Compound, Space group, Case, Theory, Remark, Result
surface reaction Si3H8_ad → SiH3SiH2SiH2_ad + H_ad on Si-terminated TaSi2(10-12) in the presence of 6.5 coadsorbed I per nm², -, lateral cell area: 1.53 nm², rev-vdW-DF2, "this method missed its lab check on clean surfaces' barriers; the surface itself rearranges; an adsorbed state may be short-lived; it may split as it lands; the search may have missed a lower arrangement of the layer; the barrier may be far too high, as the top wasn't joined to the reactant; no saddle, as the path falls straight to the products; further bonds break past the saddle", E_max(proposed path) − E(adsorbed reactant) 1.90 eV
"wurtzite ZnO (0001) slab model (space group P63mc, 6 cation layers, no substrate)", -, "2×2 supercell, 3 OH⁻ adsorbed on the positive surface and as many H⁺ on the negative surface per 36 Å² cell", PBEsol on r2SCAN+rVV10 geometries, "not checked against measurements; unsure, as the film's gap is nearly or fully closed in r2SCAN+rVV10; includes the effect of the field from its faces' net charge; the bare film is only metastable", formation energy per pair of surface charges from the clean film and H2O (negative when energetically favoured) -1.364 eV
P21/c ZrO2 with 3.12% of the cations replaced by Ba and 3.12% by W, -, "stress-free, Zr30BaWO64 SQS supercell, one configuration", r2SCAN, not checked against measurements, tr(ε_∞)/3 4.93
tetragonal SnO, -, "hydrogen in an interstitial position adjacent to a fluorine-on-oxygen substitution (H_i–F_O), charge 0, C2 but nearly C2v symmetry, local vibrational mode: the 3rd highest of 3", r2SCAN, -, ν_harm 632 cm⁻¹
cubic Cu, Fm-3m, "Al_Cu–W_Cu defect pair, cell with 108 lattice sites, actual separation 2.66 Å, nominal site separation 2.53 Å, 4 mutual host neighbours", r2SCAN, -, closest W-Cu contact 2.55 angstrom; distance of the tungsten atom from its nominal lattice position 0.05 angstrom
wurtzite AlN, P63mc, "cobalt-on-aluminum substitution (Co_Al), charge 0, spin 2, about Cs symmetry, nucleus: Co with 4 N at 1.93 to 1.96 Å, part of the defect and with the most spin", DD-PBE0 on HSE06 geometries, -, ∫(ρ↑ − ρ↓) dV over the atom's Voronoi cell 3.024 electrons
fluorine interstitial defect in amorphous In-Ga-Zn oxide of metal composition In:Ga:Zn = 1:3:2, -, -, r2SCAN, a learned potential made the glass; not checked against measurements; a lower hop is often missed; one hop doesn't show how mobile it is, "σ_site of the lowest single-jump barrier for F migration, charge -1 0.31 eV"
amorphous gallium-zinc oxide (5:1 Ga:Zn), -, "Ga atom (bonded to 5 O; 3.54 Å from the defect) at interstitial H (charge +1; as a hydroxyl; nearest metals Ga at 2.4 Å, Ga at 2.4 Å, Ga at 2.8 Å, Zn at 2.9 Å and Ga at 3.0 Å)", HSE06 on r2SCAN geometries, such values missed their lab check; a learned potential made the glass, C_Q(⁷¹Ga) -16.6 MHz
polar o-HfO2 with 3.12% of the cations replaced by Be and 1.56% of the O sites left vacant as compensation, -, "(001) thin film, -2% epitaxial strain, one Hf31BeO63 SQS supercell, lowest unconstrained path found for ferroelectric switching of 32 f.u.", r2SCAN+rVV10, not checked against measurements; the path passes a structure below both polar states, polarization switching barrier 39.6 meV per formula unit
Hf, P63/mmc, "interstitial F, most stable site, F next to 6 Hf, F taken from HF with release of H2", r2SCAN, not checked against measurements, E_sol (no ZPE) -1.09 eV; ZPE-corrected solution energy -1.15 eV
"GaAs(110), with one OH on each top Ga and one H on each top As", -, "band of the rock of CH3 bonded to Si (mixed with the antisymmetric Si-C stretch of CH3 bonded to Si; the 2nd highest in wavenumber of 3 such; 2 modes per cell) at the reacting site after the step O-H* + SiMe3(NMe2) → O-SiMe3* + HNMe2, 1.4 nm² cell", r2SCAN+rVV10, the product may have lower forms, participation of the named motion in the band 61 %
polar orthorhombic (Pca21) ZrO2 with La on 6.25% of the cation sites and compensating vacancies on 1.56% of the O sites, -, "(111) film at -3% biaxial strain, one quasi-random Zr30La2O63 cell", r2SCAN+rVV10, -, mean displacement of the anions along the polar axis from the cubic fluorite positions 0.264 angstrom; mean in-plane stress (tensile positive) -11.1 GPa
surface decomposition of PF3* to PF2* + F* on the Si termination of Mo5Si3(110), -, -, optB88-vdW//rev-vdW-DF2, not checked against measurements, Δ_rE for separately adsorbed species -1.05 eV
rutile SnO2, P42/mnm, "N on O's site next to Zn on Sn's site, charge +2, C1 symmetry, local vibrational mode: the highest of 2 found about its light atoms", r2SCAN, "its lab check passed, but had no case like this", ν_harm 1037 cm⁻¹; harmonic vibrational frequency with the defect's ¹⁴N replaced by ¹⁵N 1018 cm⁻¹; ¹⁸O-labelled mode wavenumber in the harmonic approximation (label replacing one ¹⁶O at 1.36 Å from the N of the defect) 1020 cm⁻¹
cubic Si, Fd-3m, "Mg interstitial at the perfect screw dislocation, Burgers vector 1/2⟨110⟩, line along ⟨110⟩, core structure: glide set, reconstructed with a double period, one defect per 15.4 Å of line", HSE06 on r2SCAN geometries, "the same calculation in r2SCAN missed its lab check; the clean core has a lower form, which was corrected for; an electronic state is unsure", "E_b to the dislocation (E_b > 0 attractive), E_F at midgap, q_core = +1, q_bulk = +2 1.11 eV; E_b to the dislocation (q = +2, E_b > 0 attractive) 1.04 eV; E_b to the dislocation (q = +1, E_b > 0 attractive) 1.46 eV"
Cu diffusion along the Σ13 (31-40)[0001] symmetric tilt grain boundary in hcp Ru, -, -, r2SCAN, this method missed its lab check, "ΔE_seg (reference: most stable solute site in bulk Ru, negative = segregation favored) -0.72 eV"